DFT results

[PET-OMat-S (machine-learned potential)] tetragonal Pu-Au-In compound Pu2Au2In (P4/mbm, No. 127) (remark: not the ground state): shear modulus (Hill average) = 21.74 GPa, Young's modulus (Hill average) = 58.95 GPa, elastic constant C11 = 86.93 GPa, elastic constant C12 = 54.62 GPa, elastic constant C13 = 62.41 GPa, elastic constant C33 = 79.92 GPa